Calculated properties

R-Nb2O5 by PBEsol -> theoretical lowest direct bandgap 2.891 eV [lab value: Nb2O5 (orthorhombic, Pbam): band gap = 3.5 eV]